First-principles data

Q: What does DFT-PBEsol give for V migration by the vacancy mechanism in fcc Ir (Fm-3m) (path: the lowest for long-range travel, on Ir's site, paired with a vacancy of Ir) (remark: a rival form or path lies close; this method missed its lab check)?
A: The pressure derivative of the migration barrier, dE_m/dP is 3.0 Å^3, the dE_m/dε for in-plane biaxial strain, (111) plane (ε > 0 in tension, min. over orientations) is -174 meV/%, the dE_m/dε for in-plane biaxial strain, (111) plane (ε > 0 in tension, max. over orientations) is -82 meV/%, the lower limit over orientations of the slope of hopping barrier versus tensile strain, uniaxial loading along [100] is -154 meV/% and the largest (most positive) strain coefficient of the migration energy among orientations, under uniaxial tension along [100] is 31 meV/%.

Q: What does r²SCAN+rVV10 give for initially bare Si0.5Ge0.5(100), with buckled dimers (p(2×2)), after adsorbing 6.5 Br per nm² (surface area of 1.23 nm² per cell) (remark: one random arrangement of the alloy)?
A: The number of broken back bonds per cell is 0.0.

Task: estimate the DFT-r2SCAN result for Si3N4 (P63/m) (β-Si3N4 structure, (11-20)[0001] shear, other stress components relaxed).
Answer: strain energy at 21% shear strain 148.8 meV per atom, strain energy at 24.5% shear strain 198.8 meV per atom, strain energy at 26.2% shear strain 225.7 meV per atom and strain energy at 28% shear strain 253.4 meV per atom

Task: estimate the rev-vdW-DF2 result for C(ads) on Rh(111) predosed with I to 3.0 atoms per nm² (in-plane cell area 1.01 nm²) (remark: this method missed its lab check on clean surfaces).
Answer: formation energy referenced to gas-phase CH4 and H2 1.49 eV and coverage-induced change in adsorption energy from the clean surface (positive if weaker) 0.10 eV